Calculated properties

Mg3SnGe5P6 (space group Cm) was studied in DFT (r2SCAN), where its Mg-site bond length averaged over the 6 nearest neighbours equals 2.731 Å. Within DFT (r2SCAN), Zn3Mg3Se5Te (space group C2/m) is found to have a Mg-site bond length averaged over the 6 nearest neighbours of 2.757 Å. Within DFT (r2SCAN), Pb3MgTeSSe2 (space group C2/m) is found to have a Mg-site bond length averaged over the 6 nearest neighbours of 2.885 Å. MgTiP2O8 (space group C2/m) was studied in DFT (r2SCAN), where its Mg-site bond length averaged over the 6 nearest neighbours equals 2.135 Å. Mg2MoO5 (space group C2) was studied in hybrid DFT (HSE06), where its Mg-site bond length averaged over the 6 nearest neighbours equals 2.160 Å. Within DFT (r2SCAN), Mg2P2O7 (space group P21/c) is found to have a Mg-site bond length averaged over the 6 nearest neighbours of 2.105 Å.